Calculated properties

| formula | symmetry | system | theory | result |
|---|---|---|---|---|
| WS2 | P-6m2 | at 4.5 GPa | DFT (LDA) | electron effective mass 0.52 m_e |
| zirconium tin sulfide (ZrSnS4) | P-4m2 | uniaxial strain ε = -2% along [001] | DFT-HSE06 | theoretical electronic band gap 1.84 eV |